## Bi2 Ca1 O6 Sn1 in R3, No. 146, +0.5% uniaxial strain along [11-20]
r²SCAN+D3(BJ)-ATM results
mean electronic relative permittivity: 5.034
long-wavelength refractive index (mean over directions): 2.244

## Ca3 S3 Sr1 Te1 in Amm2, No. 38
r²SCAN+D3(BJ)-ATM results
mean electronic relative permittivity: 4.931
long-wavelength refractive index (mean over directions): 2.221

## Mg1 O7 Sb2 Zn1 in C2, No. 5
GGA-PBEsol results
mean electronic relative permittivity: 3.856
long-wavelength refractive index (mean over directions): 1.964

## S1 Se2 Te1 Zn4 in I-42m, No. 121
GGA-PBEsol results
remark: doubtful
mean electronic relative permittivity: 7.592
long-wavelength refractive index (mean over directions): 2.755

## As1 Au1 Sn1 in R3m, No. 160
HLE16 results
remark: doubtful
mean electronic relative permittivity: 10.24
long-wavelength refractive index (mean over directions): 3.201

## O1 Sr1 Te1 Zn1 in P6_3mc, No. 186, -1.5% biaxial strain in the (10-10) plane
r²SCAN+D3(BJ)-ATM results
mean electronic relative permittivity: 5.494
long-wavelength refractive index (mean over directions): 2.344

## Cs2PoBr5Cl in I4mm
r²SCAN results
mean electronic relative permittivity: 3.455
long-wavelength refractive index (mean over directions): 1.859
birefringence (extraordinary less ordinary index): -0.046

## Ba4 O3 Te1 in Pm-3m, No. 221
GGA-PBEsol results
mean electronic relative permittivity: 5.362
long-wavelength refractive index (mean over directions): 2.316
birefringence (extraordinary less ordinary index): 0.000

## Br2 Fr1 Tl1 in R-3m, No. 166
r²SCAN results
mean electronic relative permittivity: 3.257
long-wavelength refractive index (mean over directions): 1.805
birefringence (extraordinary less ordinary index): -0.051

## ordered GaP0.6As0.4 in Cm, No. 8
GGA-PBEsol results
remark: doubtful
mean electronic relative permittivity: 11.74
long-wavelength refractive index (mean over directions): 3.426

## RbLi2InBr6 in R-3
r²SCAN results
mean electronic relative permittivity: 2.828
long-wavelength refractive index (mean over directions): 1.682
birefringence (extraordinary less ordinary index): -0.141

## Ag2 S2 Sr1 in P-3m1, No. 164
HLE16 results
mean electronic relative permittivity: 4.773
long-wavelength refractive index (mean over directions): 2.185

## Ag1 Cu1 Sc2 Se4 in I-42m, No. 121
GGA-PBEsol results
mean electronic relative permittivity: 8.392
long-wavelength refractive index (mean over directions): 2.897

## Au1 Bi1 K1 Rb1 in P2_1/m, No. 11
GGA-PBEsol results
remark: doubtful
mean electronic relative permittivity: 8.964
long-wavelength refractive index (mean over directions): 2.994

## C3 Mg2 N6 Zn1 in C2/m, No. 12
GGA-PBEsol results
mean electronic relative permittivity: 3.899
long-wavelength refractive index (mean over directions): 1.975

## Ag3 Fr1 S2 in C2/m, No. 12
GGA-PBEsol results
mean electronic relative permittivity: 4.936
long-wavelength refractive index (mean over directions): 2.222

## As2 Ca1 Mg3 N6 in P1, No. 1
r²SCAN results
mean electronic relative permittivity: 4.513
long-wavelength refractive index (mean over directions): 2.124

## delafossite YCuO2 in R-3m
SOGGA results
mean electronic relative permittivity: 5.072
long-wavelength refractive index (mean over directions): 2.252
birefringence (extraordinary less ordinary index): -0.138

## Lu1 O3 Y1 in P2/m, No. 10
GAM results
mean electronic relative permittivity: 4.240
long-wavelength refractive index (mean over directions): 2.059

## As1 Au1 Cs2 in Cmcm, No. 63, -1.5% biaxial strain in the (001) plane
r²SCAN results
remark: doubtful
mean electronic relative permittivity: 6.379
long-wavelength refractive index (mean over directions): 2.526

## Ag1 Br3 Na2 in I4/mmm, No. 139
r²SCAN results
mean electronic relative permittivity: 3.448
long-wavelength refractive index (mean over directions): 1.857
birefringence (extraordinary less ordinary index): -0.039

## Cd2 Mg2 S1 Se2 Te1 in Amm2, No. 38
GGA-PBEsol results
remark: doubtful
mean electronic relative permittivity: 6.140
long-wavelength refractive index (mean over directions): 2.478

## Ge1 Pd1 Ti1 in F-43m, No. 216
GGA-PBEsol results
remark: doubtful
mean electronic relative permittivity: 21.58
long-wavelength refractive index (mean over directions): 4.646

## Be2 Se3 Te1 Zn2 in Pm, No. 6
GGA-PBEsol results
mean electronic relative permittivity: 7.147
long-wavelength refractive index (mean over directions): 2.673